Computed values

At the DFT (PBEsol) level, In2ScAlO6 (P4/mmm) (at 10 GPa) shows a unit-cell parameter a of 5.297 Å, a unit-cell edge length c of 3.830 Å, a calculated density of 6.142 g/cm^3, a mean nearest-neighbour distance of 1.993 Å and a mean bond length between the In site and its 12 nearest neighbours of 2.670 Å.